With r2SCAN+rVV10, we obtain for orthorhombic Ba₃Pd₂Bi₃ intermetallic (No. 63) an unscreened plasma energy of the conduction electrons of 2.32 eV, a lowest of the three principal unscreened plasma energies of 2.05 eV, a lowest-energy plasmon of 10.88 eV, a solar absorptance at zero transmittance of 59 %, a luminous transmittance T_lum for a 10 nm thin film of 39 % and a hyperbolic window width of 0.00 eV.